DFT results

crystal  space group  case  method  remark  result
an α-In2Se3-type monolayer of Ga2S3  -  at -4% biaxial strain, in a form with sixfold metals and the middle anion centred (AbCaB), on the polar form's lattice  HSE06 on r²SCAN+rVV10 geometries  not checked against measurements  relative energy with respect to the polar structure 293.04 meV per 5-atom cell
V_O defect in amorphous In-Ga-Zn oxide, In/Ga/Zn = 4/1/1  -  sample-averaged value  HSE06 + transition-state theory with r²SCAN prefactors  a learned potential made the glass; not checked against measurements  log D (base 10, D in cm²/s) for the +2 charge state at 100 °C -19.5; log D (base 10, D in cm²/s) for the +2 charge state at 200 °C -15.6; log D (base 10, D in cm²/s) for the +2 charge state at 300 °C -13.1; log D (base 10, D in cm²/s) for the +2 charge state at 400 °C -11.4
the gas-phase dissociation NbF3Cl2 → NbF2Cl2 + F  -  -  PBE0-D3(BJ)//ωB97X-D3(BJ)  not checked against measurements  ΔE_diss(0 K) 4.74 eV
the gas-phase dissociation GaF(OH)2 → GaF(OH) + OH  -  -  ωB97M-V//ωB97X-D3(BJ)  not checked against measurements  ΔE_diss(0 K) 4.24 eV
4H-carborundum  P63mc  defect pair of interstitial oxygen and interstitial hydrogen, 4H polytype, charge +1, on the C site with 4 Si at 1.88 to 1.90 Å, atom: C with 1 H at 1.09 Å, 1 O at 1.42 Å and 2 Si at 1.83 to 1.84 Å, 1.1 Å from the defect  r²SCAN ΔSCF  such values missed their lab check  C 1s BE shift due to initial-state effects, relative to the same lattice site in the pristine bulk 1.94 eV; ΔE_B(C 1s) due to final-state effects (vs. the same site in the pristine host) 0.47 eV
tetragonal rutile tin(IV) oxide  -  germanium at the tin position, defect conc. 1E20/cm³, charge 0  r²SCAN + T-matrix and Boltzmann transport  this method missed its lab check  average phonon-defect relaxation rate 1/τ at 1.5 THz, force-constant change only 0.16 ns⁻¹; average phonon-defect relaxation rate 1/τ at 2 THz, force-constant change only 0.49 ns⁻¹; average phonon-defect relaxation rate 1/τ at 3 THz, force-constant change only 3.9 ns⁻¹; average phonon-defect relaxation rate 1/τ at 4 THz, force-constant change only 15 ns⁻¹; average phonon-defect relaxation rate 1/τ at 6 THz, force-constant change only 26 ns⁻¹; average phonon-defect relaxation rate 1/τ at 8 THz, force-constant change only 68 ns⁻¹
bare Cu(100) substrate  -  ordered monolayer of the thiol C12H26S (R-SH → RS* + ½ H2, R = dodecyl), surface density 5.26 molecules per nm², 2 in each cell  rev-vdW-DF2  not checked against measurements  bare-substrate work function 4.82 eV
bare Ir(111)  -  N atom (bonded to 2 C and Hf, and to Ir of the surface; one of 2 alike) of intact adsorbed Hf(NMe2)4, coverage 0.98 per nm²  PBEsol ΔSCF on r²SCAN+rVV10 geometries  its lab check passed, but had no case like this  binding energy of the N 1s photoemission line (zero at the Fermi level, calibrated using one measured line) 398.19 eV